According to HSE06, S on N's site next to S on N's site in wurtzite AlN [P63mc] (charge -1, spin 1/2, about Cs symmetry, nucleus: Al with 4 N at 1.86 to 1.89 Å, 4.96 Å from the atom with the most spin, mean of 2 alike) has a quadrupole coupling constant C_Q(²⁷Al) of -1.84 MHz, a η_EFG of 0.45, a N↑ − N↓ in the atom's Voronoi cell of 0.009 electrons, a s contribution to the site's PAW-sphere spin magnetisation of 0.004 electrons, an integrated p spin density inside the atomic PAW sphere of 0.003 electrons and a d-projected spin magnetization within the atom's PAW sphere of 0.001 electrons.
According to r2SCAN on HSE06 geometries, the carbon–yttrium complex (C_{Al}–Y_{Al}) in corundum (aluminium oxide) (charge 0, spin 1/2, about C1 symmetry, nucleus: Al with 6 O at 1.78 to 2.18 Å, 3.16 Å from the atom with the most spin, mean of 2 alike) (remark: the sign means little, as η is near 1) has a quadrupole coupling constant C_Q(²⁷Al) of -8.10 MHz.